{"compound": "intermetallic IrCo2NiAl4", "space_group": "R-3m", "method": "DFT-LDA", "average DOS within approximately ±0.2 eV of the Fermi level [states/eV per atom]": 0.619, "spin polarization around the Fermi energy [%]": 2.01, "highest spin magnetic moment among all atomic sites [μB]": 0.301}
{"compound": "Ga3SbAs2", "space_group": "I-4m2", "method": "r2SCAN meta-GGA", "ρ_calc [g cm⁻³]": 5.378, "mean nearest-neighbour (NN) spacing [Å]": 2.504, "cell length a [Å]": 4.126, "unit-cell parameter c [Å]": 17.44, "mean distance between the antimony site and the 4 closest atoms [Å]": 2.607}